DFT results

[r²SCAN+rVV10] Sr3ON4 in I4/mmm, No. 139: formation energy = -1.22 eV/atom
[r²SCAN+rVV10] La2SnS5 in Pbam: density = 5.14 g/cm³, energy above competing phases = -30 meV/atom, cohesive energy = 5.24 eV/atom
[HSE06 hybrid DFT] Nd2SmGa5O12 in I41/acd (remark: 4f levels left out): calculated least direct gap = 4.99 eV
[AMSET without the carriers' screening of phonons (r²SCAN's bands fitted to HSE06's, with spin-orbit coupling)] Na-In-Al-Sn compound Na2InAlSn4 in Cc, No. 9, temperature: 900, bands: hse06, carriers: electrons, doping: 19: mobility of electrons at 900 K by AMSET = 60 cm²/(V s), mobility of electrons at 900 K by AMSET along the second-best axis = 59 cm²/(V s), share of polar phonons in the pure crystal's scattering of electrons at 900 K = 92 %, rate at which polar phonons scatter electrons in the pure crystal at 900 K = 61.0 per ps, mobility with 10¹⁹ electrons per cm³ at 900 K by AMSET = 54 cm²/(V s), conductivity with 10¹⁹ electrons per cm³ at 900 K by AMSET = 91 S/cm
[r2SCAN meta-GGA] Zr-Tc compound ZrTc2 in P63/mmc, No. 194: formation energy = -0.35 eV/atom
[r²SCAN+rVV10] BeSiSe3 in Cmc21, No. 36, no spin: density = 4.14 g/cm³, cohesive energy = 3.95 eV/atom
[r2SCAN meta-GGA] Ca-Pb compound CaPb5 in P4/mmm, No. 123: volume = 30.3 Å³/atom
[r²SCAN+rVV10] samarium mercury tungsten oxide SmHgW2O8 in P-1, No. 2: volume = 15.5 Å³/atom
[HSE06 hybrid DFT] ScAsS3 in R-3, No. 148: calculated least direct gap = 1.90 eV
[HSE06 hybrid DFT] CaSiTeO6 in P21/c, No. 14: lattice thermal conductivity in its best direction at 300 K by the Boltzmann equation in HSE06 = 3.08 W/(m K)
[r2SCAN meta-GGA] vanadium sulfide V4S7 in P21/m, No. 11, element: S: mean screening shift of S 2p3/2 = -0.14 eV
[r2SCAN meta-GGA] hexagonal delafossite CuScO2: share of the positive part of the expansion at 300 K that modes with a negative Grüneisen parameter cancel, by r2SCAN = 32 %, mean linear thermal expansion at 300 K in the full quasi-harmonic approximation by r2SCAN = 3.9 10⁻⁶/K
[r2SCAN meta-GGA] MgSc3CrZr3N8 in R-3m: formation energy = -1.82 eV/atom
[HSEsol] magnesium beryllium telluride MgBe4Te5 in I-4, No. 82: calculated least direct gap = 3.16 eV, density = 4.86 g/cm³
[GW (G₀W₀@r²SCAN)] Sn(NH3)ICl in P1, start: r²SCAN: calculated band gap = 4.44 eV
[r2SCAN meta-GGA] Zr6N5 in P4/mmm: density = 7.08 g/cm³, energy above competing phases = 40 meV/atom, cohesive energy = 7.04 eV/atom, states at Fermi level = 0.55 per eV per atom